Computed values

compound	symmetry	case	theory	remark	lowest optical-branch frequency at the BZ center (negative for an imaginary mode) [cm^-1]
tetragonal Pt<sub>3</sub>Ni<sub>2</sub>Au	P4/mmm	P = 5 GPa	DFT (r2SCAN)	doubtful	56.72
triclinic BaB<sub>2</sub>SiTe<sub>6</sub>	P1	-	hybrid DFT (HSE06)	-	45.20